First-principles data

[r2SCAN+rVV10] La4Sb2O (I4/mmm): shear modulus = 32.3 GPa, Young's modulus E = 84.0 GPa, Poisson coefficient = 0.30, density ρ = 6.72 g/cm³, hydrostatic bulk modulus = 68.4 GPa, universal elastic anisotropy index = 0.52
[r2SCAN] Zr2Pd4Pt (C2/m): shear modulus = 65.7 GPa, Young's modulus E = 176 GPa, Poisson coefficient = 0.34, density ρ = 11.5 g/cm³, hydrostatic bulk modulus = 179 GPa, universal elastic anisotropy index = 0.73